Computed values

At the DFT (r2SCAN) level, Al$_2$O$_3$ (space group R$\bar{3}$c) (corundum-type structure, in uniaxial strain normal to (11-20), lateral lattice held) shows a volume strain ε$_V$ in tension at ε = 1.2% of 1.2 %, a volume strain ε$_V$ in tension at ε = 3% of 3.0 %, a volume strain ε$_V$ in tension at ε = 6% of 6.0 %, a volume strain ε$_V$ in tension at ε = 9% of 9.0 % and a volume strain ε$_V$ in tension at ε = 12% of 12.0 %. According to DFT (r2SCAN), AlN (space group P6$_3$mc) (wurtzite structure, under a constant hydrostatic pressure of 8 GPa, in tension along [0001], other stresses relaxed, stress and strain counted from the hydrostatic state) has a volume strain ε$_V$ in tension at ε = 15% of 11.0 %, a volume strain ε$_V$ in tension at ε = 17.5% of 13.5 %, a volume strain ε$_V$ in tension at ε = 20% of 16.1 % and a volume strain ε$_V$ in tension at ε = 22.5% of 19.2 %. According to DFT (r2SCAN), Ge (space group Fd$\bar{3}$m) (in biaxial tension in (111), equal strains in the plane, free along its normal) has a change in volume when biaxially strained by 24% of 42.0 %. According to DFT (r2SCAN), Cu (space group Fm-3m) (in uniaxial strain normal to (110), lateral lattice held) (remark: past the first instability in r2SCAN) has a volume strain ε$_V$ in tension at ε = 15% of 15.0 %, a volume strain ε$_V$ in tension at ε = 18% of 18.0 %, a volume strain ε$_V$ in tension at ε = 21% of 21.0 %, a volume strain ε$_V$ in tension at ε = 24% of 24.0 %, a volume strain ε$_V$ in tension at ε = 27% of 27.0 % and a volume strain ε$_V$ in tension at ε = 30% of 30.0 %. At the DFT (r2SCAN) level, SiC (space group F$\bar{4}$3m) (in tension along [111], other stresses relaxed) shows a volume strain ε$_V$ in tension at ε = 15% of 14.0 % and a volume strain ε$_V$ in tension at ε = 17.5% of 16.5 %. At the DFT (r2SCAN) level, TiN (space group Fm$\bar{3}$m) (in tension along [111], other stresses relaxed) shows a volume strain ε$_V$ in tension at ε = 1% of 0.5 %, a volume strain ε$_V$ in tension at ε = 2.5% of 1.3 %, a volume strain ε$_V$ in tension at ε = 5% of 2.7 %, a volume strain ε$_V$ in tension at ε = 7.5% of 4.1 %, a volume strain ε$_V$ in tension at ε = 10% of 5.7 % and a volume strain ε$_V$ in tension at ε = 12.5% of 7.3 %. According to DFT (r2SCAN), GaN (space group P63mc) (wurtzite structure, in compression along [0001], other stresses relaxed) has a (V − V$_0$)/V$_0$ at 12% strain in compression of -5.9 %, a (V − V$_0$)/V$_0$ at 12.8% strain in compression of -6.1 %, a (V − V$_0$)/V$_0$ at 14% strain in compression of -6.5 % and a (V − V$_0$)/V$_0$ at 16% strain in compression of -6.6 %. According to DFT (r2SCAN), Ta (space group Im$\bar{3}$m) (in biaxial tension in (100), equal strains in the plane, free along its normal) has a change in volume when biaxially strained by 5% of 2.7 %, a change in volume when biaxially strained by 6% of 3.5 %, a change in volume when biaxially strained by 8% of 5.7 %, a change in volume when biaxially strained by 10% of 8.4 %, a change in volume when biaxially strained by 12% of 11.0 % and a change in volume when biaxially strained by 14% of 13.6 %. At the DFT (r2SCAN) level, Rh (space group Fm-3m) (under a constant hydrostatic pressure of 8 GPa, in tension along [100], other stresses relaxed, stress and strain counted from the hydrostatic state) (remark: run without spin, though a magnetic state lies lower at the highest stress; past the first instability in r2SCAN) shows a volume strain ε$_V$ in tension at ε = 12.5% of 5.6 %, a volume strain ε$_V$ in tension at ε = 15% of 6.6 %, a volume strain ε$_V$ in tension at ε = 17.5% of 7.6 %, a volume strain ε$_V$ in tension at ε = 20% of 8.6 %, a volume strain ε$_V$ in tension at ε = 22.5% of 9.8 % and a volume strain ε$_V$ in tension at ε = 25% of 11.1 %. At the DFT (r2SCAN) level, SrTiO3 (space group Pm-3m) (cubic perovskite structure, in shear on (001) along [110], other stresses relaxed) (remark: in r2SCAN the structure is unstable, or nearly so, even before it's strained) shows a change in volume when sheared to 21% strain of 1.1 %, a change in volume when sheared to 24.5% strain of 1.6 %, a change in volume when sheared to 28% strain of 2.4 %, a change in volume when sheared to 31.5% strain of 3.4 %, a change in volume when sheared to 35% strain of 5.0 % and a change in volume when sheared to 38.5% strain of 6.9 %. At the DFT (r2SCAN) level, RuAl (space group Pm$\bar{3}$m) (in shear on (001) along [100], other stresses relaxed) shows a change in volume when sheared to 1.4% strain of 0.0 %, a change in volume when sheared to 3.5% strain of 0.1 %, a change in volume when sheared to 7% strain of 0.3 %, a change in volume when sheared to 10.5% strain of 0.7 % and a change in volume when sheared to 14% strain of 1.3 %. At the DFT (r2SCAN) level, CaF$_2$ (space group Fm$\bar{3}$m) (fluorite-type structure, in shear on (111) along [11-2], other stresses relaxed) (remark: past the first instability in r2SCAN) shows a change in volume when sheared to 28% strain of 5.6 %. At the DFT (r2SCAN) level, MoSi$_2$ (space group I4/mmm) (C11b structure, under a constant hydrostatic pressure of 4 GPa, in tension along [001], other stresses relaxed, stress and strain counted from the hydrostatic state) (remark: past the first instability in r2SCAN) shows a volume strain ε$_V$ in tension at ε = 12.5% of 7.8 %, a volume strain ε$_V$ in tension at ε = 15% of 9.4 %, a volume strain ε$_V$ in tension at ε = 17.5% of 11.1 %, a volume strain ε$_V$ in tension at ε = 20% of 12.7 % and a volume strain ε$_V$ in tension at ε = 22.5% of 14.4 %. According to DFT (r2SCAN), TaN (space group P$\bar{6}$m2) (WC-type structure, in shear on (10-10) along [0001], other stresses relaxed) has a change in volume when sheared to 15.4% strain of 2.2 %, a change in volume when sheared to 17.5% strain of 2.8 % and a change in volume when sheared to 21% strain of 3.8 %. According to DFT (r2SCAN), an ordered alloy with bismuth at a site fraction x = 1/16 on the silicon sublattice of Si (space group Fd$\bar{3}$m) (neutral Si15Bi cell of symmetry F-43m, in tension along [111], other stresses relaxed) has a volume strain ε$_V$ in tension at ε = 15% of 10.5 %, a volume strain ε$_V$ in tension at ε = 16% of 11.4 %, a volume strain ε$_V$ in tension at ε = 17.5% of 12.7 % and a volume strain ε$_V$ in tension at ε = 20% of 15.2 %. At the DFT (r2SCAN) level, WSi$_2$ (space group I4/mmm) (C11b structure, under a constant hydrostatic tension of 2 GPa, in tension along [100], other stresses relaxed, stress and strain counted from the hydrostatic state) (remark: past the first instability in r2SCAN) shows a volume strain ε$_V$ in tension at ε = 15% of 9.5 %, a volume strain ε$_V$ in tension at ε = 15.6% of 9.7 %, a volume strain ε$_V$ in tension at ε = 16.2% of 9.9 %, a volume strain ε$_V$ in tension at ε = 16.9% of 9.9 % and a volume strain ε$_V$ in tension at ε = 17.5% of 9.8 %. At the DFT (r2SCAN) level, InP (space group F$\bar{4}$3m) (in tension along [111], other stresses relaxed) shows a volume strain ε$_V$ in tension at ε = 15% of 10.4 %, a volume strain ε$_V$ in tension at ε = 16.4% of 11.8 %, a volume strain ε$_V$ in tension at ε = 17.5% of 12.9 %, a volume strain ε$_V$ in tension at ε = 18.8% of 14.3 % and a volume strain ε$_V$ in tension at ε = 20% of 15.7 %. At the DFT (r2SCAN) level, La$_2$O$_3$ (space group P$\bar{3}$m1) (A-type structure, in shear on (10-11) along [-12-10], other stresses relaxed) (remark: the indices depend on the axes' setting, which may be turned 180° about c from the usual one) shows a change in volume when sheared to 21% strain of 3.7 %, a change in volume when sheared to 24.5% strain of 4.6 %, a change in volume when sheared to 28% strain of 5.4 %, a change in volume when sheared to 31.5% strain of 6.1 % and a change in volume when sheared to 35% strain of 6.4 %. According to DFT (r2SCAN), CoSi2 (space group Fm-3m) (fluorite-type structure, under a constant hydrostatic tension of 2 GPa, in tension along [111], other stresses relaxed, stress and strain counted from the hydrostatic state) (remark: the structure may change to another form before the highest stress) has a volume strain ε$_V$ in tension at ε = 22.5% of 10.8 %. At the DFT (r2SCAN) level, Ga$_2$O$_3$ (space group C2/m) (β-gallia-type structure, axes b < c < a, β = 104°, in biaxial tension in (010), equal strains in the plane, free along its normal) shows a change in volume when biaxially strained by 0.8% of 1.1 %, a change in volume when biaxially strained by 2% of 2.9 %, a change in volume when biaxially strained by 4% of 6.0 % and a change in volume when biaxially strained by 6% of 9.3 %. According to DFT (r2SCAN), Si3N4 (space group P63/m) (β-Si3N4-type structure, in hydrostatic tension) has a volumetric strain at 12% mean normal strain of 40.5 %, a volumetric strain at 13% mean normal strain of 44.3 % and a volumetric strain at 13.5% mean normal strain of 46.2 %. At the DFT (r2SCAN) level, an ordered alloy with Al on 1 of 4 Ga sites in GaAs (space group F-43m) (neutral Ga3AlAs4 cell of symmetry P-43m, in shear on (111) along [11-2], other stresses relaxed) shows a change in volume when sheared to 1.4% strain of 0.0 %, a change in volume when sheared to 3.5% strain of 0.0 %, a change in volume when sheared to 7% strain of -0.1 %, a change in volume when sheared to 10.5% strain of -0.2 %, a change in volume when sheared to 14% strain of -0.4 % and a change in volume when sheared to 17.5% strain of -0.7 %. According to DFT (r2SCAN), Ru (space group P63/mmc) (under a constant hydrostatic pressure of 8 GPa, in tension along [0001], other stresses relaxed, stress and strain counted from the hydrostatic state) has a volume strain ε$_V$ in tension at ε = 1% of 0.5 %, a volume strain ε$_V$ in tension at ε = 2.5% of 1.4 %, a volume strain ε$_V$ in tension at ε = 5% of 2.9 % and a volume strain ε$_V$ in tension at ε = 7.5% of 4.5 %. At the DFT (r2SCAN) level, Ir (space group Fm-3m) (in uniaxial strain normal to (111), lateral lattice held) (remark: past the first instability in r2SCAN) shows a volume strain ε$_V$ in tension at ε = 9% of 9.0 %, a volume strain ε$_V$ in tension at ε = 12% of 12.0 %, a volume strain ε$_V$ in tension at ε = 15% of 15.0 %, a volume strain ε$_V$ in tension at ε = 18% of 18.0 %, a volume strain ε$_V$ in tension at ε = 21% of 21.0 % and a volume strain ε$_V$ in tension at ε = 24% of 24.0 %.